Simulation summary

Si2H6* → 2 SiH3* over F-covered, Si-terminated TaSi2(10-12) at an F density of 15.7 nm⁻², 1.53 nm² cell | rev-vdW-DF2 (remark: the layer has a lower arrangement that the search missed; the barrier may be too high, as the path starts above the reactants' lowest state; the surface itself rearranges; counts from the reactant's rearranged layer; the top may be too high, as its layer is in a higher form than the reactant's; the search may have missed a lower arrangement of the layer; may include a further rebuilding of the surface; a lower path, on which other bonds change too, may exist) | length of the breaking Si-Si bond at the TS: 2.66 Å | magnitude of the imaginary vibrational wavenumber at the saddle point, slab kept rigid: 149 1/cm | Bader charge on the adsorbate in the transition state (net): 0.46 e | ΔE_ZPE‡ for the forward reaction: 0.03 eV